Computed values

Within r2SCAN+rVV10, the band of the Si-N stretch of N bonded to two C and Si (mixed with the symmetric N-C stretch of CH3 bonded to N; one mode per cell) at the reacting site after the step HfCp(NMe2)3 → Hf(C5H5)(NMe2)2* + NMe2* on bare Si(100), with buckled dimers (p(2×2)) (1.2 nm² cell) (remark: the product may have lower forms) is found to have a harmonic vibrational wavenumber ν̃ of 657 cm-1 and a harmonic wavenumber ν̃ of the deuterated analogue (D instead of H) of 615 cm-1.
The F-O pair (F off-centre on a vacant Ru site and interstitial O) in RuAl in Pm-3m (CsCl type structure, 108-site supercell, 4.54 Å apart, sharing no host neighbours, F beside 2 Al, O beside 2 Al and 4 Ru) was studied in PBEsol on rescaled r2SCAN geometries (remark: not checked against measurements; may include binding to the vacancy beside F; may not be converged with the k-mesh), where its binding energy (positive for attraction) equals 0.051 eV.
an O vacancy near the interface of amorphous ZrO2 on amorphous Al2O3 (5.2 Å into the amorphous Al2O3 from interface 1) was studied in r2SCAN (remark: one site in one model; shallow levels aren't counted; a nearby site is lower; a lower state of another sort isn't counted; a lower structure may be missing), where its lowest-formation-energy charge state with the Fermi level at the valence band edge of amorphous ZrO2 equals 2 e and its stable charge state at the CBM of amorphous ZrO2 equals 0.00 e.
Within r2SCAN, a Ge vacancy defect near the (001) Ge/HfO2 interface (7.5 Å into the Ge from interface 1, the upper (001) face of Ge against HfO2, at a site bonded to 4 Ge, Fermi level at the VBM of Ge, against Ge) (remark: one site in one model; not converged with the cell's size; not checked against measurements) is found to have a defect formation energy E_f for q = -1 of 2.80 eV and a defect formation energy E_f for q = -2 of 2.85 eV.
An O atom (in C4H13N2OSn; bonded to H and Sn) of the adsorbed product of the step O-Sn(NMe2)3* + H2O → O-Sn(NMe2)2(OH)* + HNMe2 (earlier: Sn(NMe2)4 binds at O-H and loses NMe2 as HNMe2) on (111) facet of In2O3 in the bixbyite structure, hydroxylated to 3.4 bridging OH per nm² (coverage 0.56 per nm²) was studied in PBEsol ΔSCF on r2SCAN+rVV10 geometries (remark: its lab check passed, but had no case like this; the product may have lower forms), where its O 1s binding energy (referenced to the vacuum level of the adsorbate-free surface, calibrated to one measured line) equals 535.20 eV and its oxygen 1s core-electron binding energy shift (ΔCEBE) from the same level in the substrate equals 1.15 eV.
An O atom (neighbours Ga at 1.84 Å (which has 3 O), In at 2.15 Å (6 O), In at 2.16 Å (5 O); 2.44 Å from the defect) at an O vacancy holding one H (charge -1; as H on metal; the missing O was bonded to 2 In and 1 Ga; nearest metals Ga at 1.5 Å, In at 1.8 Å, In at 2.3 Å, Ga at 3.0 Å and Ga at 3.3 Å) in amorphous indium gallium oxide with an atomic In:Ga ratio of 1:1 was studied in LAK ΔSCF on r2SCAN geometries (remark: not checked against measurements; a learned potential made the glass; it may ionize in a larger cell; metals trap two of the electrons, and in HSE06 such forms are almost never as stable as charge +1; without the cell's charged background, about 0.2 eV higher per unit of positive charge), where its O 1s XPS binding energy shift vs. the mean over O atoms in the defect-free film equals -0.87 eV.
Within r2SCAN, nickel substituting for indium in ordered In0.25Al0.75As in P-43m (an ordered alloy) is found to have an unpaired electron count at charge 0 of 3, an unpaired electron count at charge -1 of 2, an unpaired electron count at charge -2 of 1, a local magnetic moment on the Ni atom in charge state 0, within its PAW sphere of 1.35 Bohr magnetons, a local magnetic moment on the Ni atom in charge state -1, within its PAW sphere of 1.26 Bohr magnetons and a local magnetic moment on the Ni atom in charge state -2, within its PAW sphere of 0.80 Bohr magnetons.
A surface Al atom (bonded to 3 N, and to N of the adsorbate; 1.9 Å below the adsorbate-free surface's top heavy atom) beside intact adsorbed aniline on AlN(0001), with three F for every four top Al atoms (coverage 1.00 per nm²) was studied in HSE06 ΔSCF on r2SCAN+rVV10 geometries (remark: its lab check passed, but had no case like this; the slab has an unscreened polarization field; the slab's own field lowers the top's lines by roughly 0.55 eV against the substrate's; a bond of the surface opens), where its aluminum 2p3/2 core-electron binding energy shift (ΔCEBE) from the same level in the substrate equals 0.06 eV.
Within PBE0-D3(BJ) on r2SCAN+rVV10 geometries, one Ne atom in amorphous LaAlO3 network (at one cell's lowest site, centred 2.5 Å from the nearest atom of the undisturbed glass, closest contact Ne to O 2.64 Å) (remark: not checked against measurements; a learned potential made the glass; a structure isn't fully relaxed; a lower site may be missing) is found to have a solution energy E_sol (gas-phase reference, negative = bound) of 0.49 eV.
Within HSE06 ΔSCF on r2SCAN+rVV10 geometries, a surface N atom (bonded to 3 Si; 0.4 Å below the adsorbate-free surface's top heavy atom; N-Si 1.72 to 1.87 Å) beside reacted MoF6 (split into F3Mo (on N) and 3 × F (on Si)) on bare (0001) face of beta-Si3N4 (coverage 0.67 per nm²) (remark: its lab check passed, but had no case like this; the surface is metastable, as it has a lower form; other products may be lower) is found to have a N 1s binding energy (referenced to the vacuum level of the adsorbate-free surface, calibrated to one measured line) of 402.61 eV and a nitrogen 1s core-electron binding energy shift (ΔCEBE) from the same level in the substrate of -0.05 eV.
Within HSE06-D3(BJ)//r2SCAN+rVV10, the etch step (*Ge)(*Si)Ge(OH)2 + H2O(g) + H2O(g) → (*Ge)Ge(OH)3 + *SiH + H2O(g) (H2O breaking the Ge-Si back bond, with a second H2O as the proton's relay; once the site has reacted with 1 H2O) on Si0.5Ge0.5(100)-(2×1), with one H on each dimer atom (at the Ge that starts bonded to O at 1.79, O at 1.80, Si at 2.40 and Ge at 2.44 Å, whose 2.40 Å bond breaks, 1.22 nm² cell) (remark: its k-points omit Γ, so the gap may be too wide; one random arrangement of the alloy) is found to have an E_LUMO of the reacted slab (E_vac = 0, any gas product removed) of -3.27 eV.
Within rev-vdW-DF2//r2SCAN+rVV10, the etch step (*Ge)GeF3 + F(g) → *Ge• + GeF4(g) (F• breaking the last Ge-Ge back bond; once the site has reacted with 2 HF) on Ge(100)-(2×1) passivated with one H per dimer atom (two per dimer) (1.28 nm² cell) (remark: r2SCAN+rVV10 missed its lab check on barriers; a barrierless path may exist; its electronic state is in doubt; semilocal DFT tends to lower or remove radicals' barriers) is found to have an ETS − EIS of 0.45 eV, a relative energy of the transition state, with the separated reactants as zero of -3.09 eV, an energy barrier of the back reaction from the adsorbed products of 0.05 eV and an overall activation energy with desorption included, taken as the largest climb from any state to a later one of 0.68 eV.